DFT results

hexagonal titanium diboride in P6/mmm, O interstitial (O_i), most stable site, O next to 1 B; DFT (r2SCAN); d_min(O-B): 1.41 angstrom; O offset from the nearest ideal B position: 1.21 angstrom